With r2SCAN+rVV10 on rescaled r2SCAN geometries, we obtain for the B interstitial in molybdenum mononitride (space group Pnma) (another low-energy site, B takes the site of one N and kicks it out, B with 6 Mo neighbors and 0.07 Å from the nearest ideal N site, host N off-lattice) (remark: not checked against measurements) an energy above the r2SCAN most stable configuration, 1-fold N-coordinated B with host N shifted from its lattice positions, ZPE not included of 0.09 eV. Calculations on interstitial O in PtAl2 (space group Fm-3m) (another low site, O next to 3 Al, host Pt displaced off the lattice sites, 1.15 Å from the nearest ideal Pt site) with r2SCAN+rVV10 on rescaled r2SCAN geometries (remark: not checked against measurements; the lowest interstitial has a host atom off its site, which may take a high barrier to reach) yield an E − E_min, E_min being r2SCAN's most stable O site (3 Al neighbours, host Pt off its ideal sites), without zero-point correction of 0.01 eV. Calculations on the S interstitial in dimolybdenum carbide (space group Pbcn) (another low-energy site, S takes the site of one C and kicks it out, S with 6 Mo neighbors and 0.06 Å from the nearest ideal C site, host C off-lattice) with RPBE on rescaled r2SCAN geometries (remark: not checked against measurements; the lowest interstitial has a host atom off its site, which may take a high barrier to reach) yield an E − E_min, E_min being r2SCAN's most stable S site (6 Mo neighbours, host C off its ideal sites), without zero-point correction of 0.04 eV. Calculations on the N interstitial in titanium diboride (space group P6/mmm) (other low-energy N position, 2 B + 3 Ti coordination, distance to nearest ideal B site 1.61 Å) with DFT (r2SCAN) (remark: not checked against measurements) yield an energy above the r2SCAN most stable configuration, 2-fold B-coordinated N with host B shifted from its lattice positions, ZPE not included of 0.10 eV.